{"formula": "(C4H8O2S2)(C4H6O4)", "sg": "P-1", "xc": "r2SCAN+rVV10", "electrons per atom (filled shells, S 3p)": 2.8, "band centre from the valence band top (filled shells, S 3p) [eV]": -4.26}
{"formula": "hexagonal tungsten carbide", "xc": "r2SCAN", "electrons per atom (filled shells, W 5d)": 4.6, "band centre from the Fermi level (filled shells, W 5d) [eV]": -3.81, "electrons per atom (filled shells, C 2p)": 3.3, "band centre from the Fermi level (filled shells, C 2p) [eV]": -4.16}